compound	symmetry	system	method	remark	result	experiment
LaPb	I41/amd	(001) surface, 22.1 Å film	HSE06	-	DOS within ~0.2 eV of EF 0.437 states/eV per atom	-
InAl3As2Sb2	P3m1	(11-20) surface, 6.4 Å film	HSE06	-	EA 4.26 eV	-
hafnium germanate (HfGeO4)	P4/nbm	(100) surface, thickness t = 5.1 Å	PBEsol	-	EA 3.98 eV	-
Se3YZr	P21/m	-	HSE06	-	computed band gap Eg 0.00 eV	-
NiPt3Rh	Cm	-	r²SCAN	doubtful: the average over energy may be far from the value at the Fermi level itself, and can even change the other way	DOS within ~0.4 eV of EF 1.192 states/eV per atom	-
N2WZn (11-20) surface	P63/mmc	thickness t = 4.3 Å	r2SCAN+SOC	-	ionization potential 4.24 eV	-
ScZn5Zr2 (100) surface	I4/mmm	thickness t = 4.4 Å	HISS	-	computed band gap Eg 0.00 eV	-
D0c AlPt3	-	-	r²SCAN	-	a-axis lattice constant 5.471 Å; c-axis length 7.885 Å	-
Al2MgSe4	I-4	-	HISS	-	computed widest DOS gap near the Fermi level EF 4.217 eV; computed HOMO-LUMO gap 4.217 eV	-
RaIn2P2	P63/mmc	-	TPSS	-	computed HOMO-LUMO gap 0.067 eV	-
Ba2MgPd4Sb3	P-4m2	neutral V_Pd (site 1 of 3), supercell of 40 atoms	r²SCAN	-	DOS within ~0.4 eV of EF 0.449 states/eV per atom	-
B5PAs2Sb2	Imm2	-	PET-OMat-S (machine-learned potential)	-	bulk elastic modulus 117 GPa	-
Cu2IrMg3	P-3m1	-	PBEsol	-	average volume per atom 14.8 Å³ per atom	-
AlCu4Ni2	R3m	-	LDA	doubtful: it includes the strain energy of another functional's geometry	E_form -0.02 eV atom⁻¹	-
Nb2S8SnTi	C2	sheet, 1 layer thick	PET-OMAD-S (machine-learned potential)	doubtful: it includes the strain energy of another functional's geometry	E_form -0.91 eV atom⁻¹	-
Nb2Se3	-	sheet	HISS	doubtful	electron work function 5.46 eV	-
O3S5Sc4Sr2	Amm2	-	r²SCAN	-	average nearest-neighbor distance around S (CN = 2) 2.517 Å	-
As2Cu2Hf	P-3m1	S_As, substituted fraction x = 1/18	r²SCAN	-	substitution energy E_sub -0.16 eV	-
Zr2PtSi2	Immm	-	vdW-DF2	-	computed band gap Eg 0.00 eV	-
Al2In3Ti3	-	(10-10) film, roughly 13 angstroms thick, using the ordered phase's crystallographic axes	SOGGA	-	DOS within ~0.2 eV of EF 0.747 states/eV per atom	-
BiCuO3	P21/c	-	r²SCAN	doubtful	conduction-band effective mass 1.35 m_e	-
strontium stannate (SrSnO3)	C2221	neutral V_Sr (5-fold site), supercell of 40 atoms	r²SCAN	-	mean outward NN displacement Δr around the defect 0.185 Å; maximum change in position of a host atom 0.544 Å	-
FrK2NbO4	I-42m	(100) surface, 16.2 Å film	r²SCAN	-	surface energy per unit area 0.39 J/m²	-
LaTaGe	P4/nmm	(100) surface, 8.1 Å film	HSE06	-	DOS within ~0.2 eV of EF 0.512 states/eV per atom	-
Hg3S7SeZn5	P3m1	neutral V_Zn (site 5 of 5), 48-atom supercell, elemental reference states	r2SCAN+D3(BJ)-ATM	doubtful: it includes the strain energy of another functional's geometry	E_f 4.12 eV	-
CoFe2Hf6N6	Fmmm	-	r²SCAN	-	ρ_calc 12.63 g/cm3; nearest-neighbor distance averaged over all atoms 2.062 Å; a-axis lattice constant 4.454 Å; b 11.76 Å; c-axis length 13.31 Å; average nearest-neighbor distance around Co (CN = 2) 1.953 Å	-
orthorhombic indium monosulfide	-	-	PET-MAD-S 1.6+D3(BJ) (machine-learned potential)	-	E_form -0.77 eV atom⁻¹	formation enthalpy -33 kcal/mol, or -0.716 eV/atom (298 K)
IrMg4Zn	I4/m	Rh_Ir, substituted fraction x = 1/10	r²SCAN	-	DOS within ~0.4 eV of EF 0.405 states/eV per atom	-
Hf2Ir5Pt	Pbam	neutral H_i, supercell of 32 atoms	MS-PBEl	-	DOS within ~0.4 eV of EF 0.521 states/eV per atom	-
Ag3Cu2	P4/mmm	-	PET-OMat-S (machine-learned potential)	-	bulk elastic modulus 102 GPa	-
TaTiW	P3m1	-	LDA	doubtful: it includes the strain energy of another functional's geometry	E_form -0.03 eV atom⁻¹	-
aluminum oxide (Al2O3)	P63/mmc	(10-10) surface, thickness t = 10.5 Å	PBEsol	-	ionization potential 6.12 eV	-